According to r2SCAN, a Zn atom (bonded to 4 O; 3.16 Å from the defect) at an O vacancy holding one H (charge +1; as H on metal; the missing O was bonded to 2 Ga and 1 Zn; nearest metals Zn at 2.0 Å, Ga at 2.5 Å, Ga at 3.3 Å, In at 3.6 Å and In at 3.7 Å) in amorphous InGaZnO4 with a low mass density of 4.75 g cm⁻³ (remark: such values missed their lab check; a learned potential made the glass; includes a lasting rearrangement of the glass; the sign means little, as η is near 1) has a ⁶⁷Zn quadrupolar coupling constant C_Q of -15.5 MHz and an asymmetry parameter of the nuclear quadrupole interaction of 0.93.